Calculated properties

Calculations on the first transition state in the aqueous cleavage of the Si-O bond of Si(OSiH3)2F-OSiH3 (a cluster model of SiO2) by water (helped by acetic acid) (3 further explicit waters, etchant at 1 mol/L, associative path; at this point: Si-O forms) with ωB97M-V/SMD//B3LYP-D4 yield a Wiberg bond order (WBO) of the silicon–oxygen bond to the leaving group of 0.74, a charge of the central Si in Knizia's intrinsic atomic orbital scheme of 1.95 e, an IAO partial charge of the leaving oxygen atom of -1.01 e and a Wiberg index of the developing Si···O bond of 0.19.